Calculated properties

LDA run on monoclinic ScInGaN3 (space group C2/m) finished: volume = 10.9 Å³/atom